DFT results

Within PBEsol, AlGa3As4 (Amm2, No. 38) is found to have a lowest optical-branch frequency at the BZ center (negative for an imaginary mode) of 56.16 cm⁻¹.